We ran PBEsol at r2SCAN's lattice on Mg_{Si} in beta-N₄Si₃ (Cs geometry, charge q = -1) and found that its ⟨d(Mg–N)⟩ over 3 N neighbors of the defect Mg is 1.928 Å.